Simulation summary

Calculations on the (0001) Ge2Se3 surface (R-3m) (Se-terminated, with Ge beneath) with r2SCAN+rVV10 yield a workfunction of 5.15 eV.